Computed values

Calculations on C_i at the bcc Mo Σ33 (-2 -13 5)/(-3 -3 2) asymmetric boundary (33.6°) (site ranked 64 of 76 by stability with a machine-learned interatomic potential (1 = most stable), 0.72 solute atoms/nm²) with DFT-PBEsol (remark: not checked against measurements) yield a segregation energy vs. lowest-energy bulk site in Mo (E_seg < 0: bound) of -0.23 eV.